{"formula": "α-cristobalite SiO2(101) with 4.9 single silanols per nm²", "case": "band of the antisymmetric C-H stretch of CH3 bonded to C (2 modes per cell) at the reacting site after the step O-H* + Hf(MeCp)2Me(OMe) → O-Hf(MeCp)Me(OMe)* + MeCpH, 1.6 nm² cell", "xc": "r²SCAN+rVV10", "remark": "such values missed their lab check in r2SCAN+rVV10; the product may have lower forms", "harmonic band position averaged over modes with intensities as weights [cm^-1]": 3090, "Morse-corrected vibrational frequency [cm^-1]": 2960, "harmonic frequency with H replaced by D [cm^-1]": 2288}